Calculated properties

Calculations on the reaction Rh(C2H4)2(Cp)* → Rh(cyclo[CCHCHCHCH])(C2H4)2* + H* on Rh(211) precovered with 7.3 CO per nm² (slab area 1.78 × 10⁻¹⁴ cm² per cell) with RPBE//rev-vdW-DF2 (remark: the clean surface was searched harder than the layer; the clean surface's value is doubtful) yield a transition-state destabilisation relative to the clean surface, both energies referenced to the gas (positive = less stable) of 2.81 eV.

With optB88-vdW//rev-vdW-DF2, we obtain for the dissociation of adsorbed CH3OH to adsorbed CH2OH and H on Ru(10-15) with 1.8 preadsorbed acetylacetonate ligands per nm² (1.69 nm² cell, acac: acetylacetonate) (remark: the same calculation in rev-vdW-DF2 missed its lab check on clean surfaces' barriers; the clean surface's cell may differ in width) a transition-state destabilisation relative to the clean surface, both energies referenced to the gas (positive = less stable) of 0.05 eV.

With rev-vdW-DF2, we obtain for the reaction CH3OH* → CH2OH* + H* on Ir(211) precovered with 1.6 hfac per nm² (1.82 nm² cell, hfac: hexafluoroacetylacetonate) (remark: this method missed its lab check on clean surfaces' barriers; the clean surface's cell may differ in width) a transition-state destabilisation relative to the clean surface, both energies referenced to the gas (positive = less stable) of -0.51 eV.

Calculations on the reaction MoO2Cl2* + Al* → MoO2Cl* + AlCl* on Mo(321) precovered with 5.4 Al per nm² (slab area 1.11 × 10⁻¹⁴ cm² per cell) with rev-vdW-DF2 (remark: this method missed its lab check on clean surfaces' barriers) yield a transition-state destabilisation relative to the clean surface, both energies referenced to the gas (positive = less stable) of 1.31 eV.